First-principles data

SnSi2O6 (C2), +2% uniaxial strain along [001], other dimensions held
functional: DFT-PBEsol
remark: doubtful
harmonic average of the effective mass of holes over crystal directions: 3.284 m_e

ZrTi₃O₈ (C222)
functional: PW91
remark: doubtful
harmonic average of the effective mass of holes over crystal directions: 2.584 m_e

Zn3In2Si3N8 (Pm), -0.5% uniaxial strain along [100]
functional: DFT-PBEsol
harmonic average of the effective mass of holes over crystal directions: 0.778 m_e
E_strain: 0.207 meV per atom
stress along the uniaxial loading direction (positive for tension): -1.025 GPa

W₂Mo₂Se₇Te (P3m1), biaxially strained by -3% in the (0001) plane
functional: PBE+D3(BJ)
harmonic average of the effective mass of holes over crystal directions: 0.868 m_e
E_strain: 27.13 meV per atom
average in-plane stress (σ_xx + σ_yy)/2 (tensile > 0): -7.404 GPa

Li₂CuClBr₂ (P3m1)
functional: PBE+D3(BJ)
remark: doubtful
harmonic average of the effective mass of holes over crystal directions: 2.107 m_e

Y₄MgZnSe₈ (F-43m), external pressure of 2 GPa
functional: DFT-PBE
harmonic average of the effective mass of holes over crystal directions: 0.407 m_e

NaNbS₂ (P6₃/mmc), biaxially strained by +3% in the (10-10) plane
functional: DFT-PBE
harmonic average of the effective mass of holes over crystal directions: 0.669 m_e
E_strain: 14.55 meV per atom
average in-plane stress (σ_xx + σ_yy)/2 (tensile > 0): 4.316 GPa

double perovskite Cs₂AgAsBr₆
functional: DFT-PBEsol
harmonic average of the effective mass of holes over crystal directions: 0.321 m_e
G_VRH: 12.18 GPa
polycrystalline Young's modulus (Hill): 32.15 GPa
elastic modulus C11: 50.60 GPa
elastic modulus C12: 19.30 GPa

aluminium nitride (P-6m2)
functional: DFT (LDA)
remark: doubtful
harmonic average of the effective mass of holes over crystal directions: 0.366 m_e

Pb₃Cd₂S₃Se₂ (R3m)
functional: DFT-PBE
harmonic average of the effective mass of holes over crystal directions: 0.346 m_e

GeSi2N4 (Cc)
functional: DFT-PBEsol
remark: doubtful
harmonic average of the effective mass of holes over crystal directions: 1.374 m_e

InGaAl₂O₆ (P-3m1)
functional: PBE+D2
harmonic average of the effective mass of holes over crystal directions: 1.488 m_e

Li2TaVO6 (R3), +3% uniaxial strain along [0001]
functional: DFT-PBE
harmonic average of the effective mass of holes over crystal directions: 1.893 m_e
E_strain: 5.032 meV per atom
stress along the uniaxial loading direction (positive for tension): 5.368 GPa

WMo₃Te₈ (Pmm2)
functional: optB88-vdW
harmonic average of the effective mass of holes over crystal directions: 1.304 m_e

carborundum (P3m1)
functional: GFN1-xTB (tight binding)
harmonic average of the effective mass of holes over crystal directions: 0.940 m_e
measured: SiC (4H, P63mc): hole mass = 1 m_e (300 K)

2H-copper indium oxide (P6₃/mmc), ε = +3% along [0001], all other strain components zero
functional: mBJ
remark: doubtful
harmonic average of the effective mass of holes over crystal directions: 3.735 m_e

zinc silicon nitride (P3m1)
functional: DFT-r2SCAN
harmonic average of the effective mass of holes over crystal directions: 0.696 m_e

Sn₄SSe₇ (C2)
functional: TPSS
harmonic average of the effective mass of holes over crystal directions: 0.516 m_e

Pb₂TiZrO₆ (P4/mmm)
functional: DFT-r2SCAN
harmonic average of the effective mass of holes over crystal directions: 0.471 m_e

GeSi5N8 (I-4), +4.5% biaxial strain in the (100) plane, other dimensions held
functional: GFN1-xTB (tight binding)
remark: doubtful
harmonic average of the effective mass of holes over crystal directions: 2.375 m_e

Mg₃SiGe₂N₆ (P31c)
functional: DFT-r2SCAN
harmonic average of the effective mass of holes over crystal directions: 1.041 m_e

alpha-LiSiNO
functional: DFT-PBE
harmonic average of the effective mass of holes over crystal directions: 2.217 m_e

TiZrS₄ (P3m1), under uniaxial strain of +0.75% in the [11-20] direction
functional: GLLB-SC
harmonic average of the effective mass of holes over crystal directions: 0.677 m_e

InGaS₃ (C2/m), biaxially strained by +1% in the (001) plane
functional: rev-vdW-DF2
remark: doubtful
harmonic average of the effective mass of holes over crystal directions: 1.089 m_e

strontium aluminum niobate (P4/mmm), under uniaxial strain of +1.5% in the [100] direction
functional: mBJ
harmonic average of the effective mass of holes over crystal directions: 1.450 m_e

WMoSe2Te2 (P-6m2), +2.25% uniaxial strain along [1-100]
functional: rVV10
remark: doubtful
harmonic average of the effective mass of holes over crystal directions: 0.783 m_e

In2AlN3 (Cmc21), +0.75% biaxial strain in the (100) plane
functional: PBEsol+D3
harmonic average of the effective mass of holes over crystal directions: 0.284 m_e
E_strain: 1.327 meV per atom
average in-plane stress (σ_xx + σ_yy)/2 (tensile > 0): 2.066 GPa

Sr₂ZrHfO₆ (Amm2)
functional: DFT-PBE
remark: doubtful
harmonic average of the effective mass of holes over crystal directions: 1.346 m_e

GaB₄P₅ (Cm)
functional: LAK
remark: doubtful
harmonic average of the effective mass of holes over crystal directions: 0.314 m_e

W₃MoS₃Se₅ (P3m1), -3.6% equibiaxial strain in (0001), other strain components zero
functional: GFN1-xTB (tight binding)
remark: doubtful
harmonic average of the effective mass of holes over crystal directions: 1.316 m_e

scandium orthoaluminate (R32)
functional: DFT-PBEsol
remark: doubtful
harmonic average of the effective mass of holes over crystal directions: 1.748 m_e

high quartz (silicon(IV) oxide), biaxially strained by -2% in the (11-20) plane
functional: PBE+D3(BJ)
remark: doubtful
harmonic average of the effective mass of holes over crystal directions: 2.389 m_e